compound & space group & system & functional & C$_{Q}$(⁷⁵As) [MHz] & EFG asymmetry parameter η & spin density integrated over the atom's Voronoi cell [electrons] & site-projected net spin of s character (PAW sphere) [electrons] & atomic p spin population ρ$_{p}$ (PAW sphere) [electrons] & d contribution to the site's PAW-sphere spin magnetisation [electrons] \\
\hline
zincblende GaAs & #216 & Cr replacing Ga, charge -1, spin 2, about Cs symmetry, nucleus: As with 3 Ga at 2.41 to 2.43 Å and 1 Cr at 2.51 Å, 2.51 Å from the atom with the most spin & HSE06 & -98.9 & 0.05 & -0.010 & -0.004 & -0.035 & 0.007 \\